First-principles data

ωB97M-V/SMD//B3LYP-D4 with no outer waters gives the aqueous conversion of [Cd(C6H4O2)2(H2O)2]²⁻ (distorted trigonal bipyramidal, singlet, ligand bound by 3 phenolic O) to [Cd(C6H4O2)(C6H5O2)(OH)]²⁻ (tetrahedral, singlet, ligand bound by 3 phenolic O, protonated at phenolic O) (balanced by liquid water; ligand, in any protonation state: catecholate) (remark: not checked against measurements) a standard Gibbs energy change (ΔG°, 25 °C) of -12.2 kJ mol⁻¹.